When the GeSi4C(11-20) surface in P3m1 (5.5 Å thick) is calculated with DFT (PBEsol), the vacuum work function is 4.85 eV.
We ran HSE06@PBE on GaAl5P6 in Pmm2 and found that its computed electronic band gap is 2.32 eV.
When a neutral Pb vacancy in Pb2SSe in R-3m (28-atom cell, from the pure elements) is calculated with DFT (LDA) (remark: doubtful), the defect formation energy is 2.24 eV.
When a 2D slab of NiPSe2S is calculated with DFT (PBE) (remark: not the ground state), the largest single-site spin moment (m_max) is 1.161 μB.
When ScNb in P-6m2 is calculated with DFT (PBEsol), the near-Fermi-level density of states (DOS, window half-width ≈ 0.2 eV) is 1.156 states/eV per atom and the ⟨vF⟩ is 2.915 10⁵ m/s.
We ran DFT (PBEsol) on substitutional As on the Si site in PdNiGeSi in Pmn2_1 (on 1 of 8 sublattice sites) (remark: doubtful: it includes the strain energy of another functional's geometry) and found that its substitution energy is 0.75 eV.
We ran DFT (LDA) on Rb2PdTe2 in Immm and found that its computed electronic band gap is 0.53 eV.
We ran DFT (PBEsol) on a neutral H interstitial defect in C49-TiSi2 (supercell of 30 atoms, under silicon-rich conditions) and found that its defect formation energy is 1.02 eV.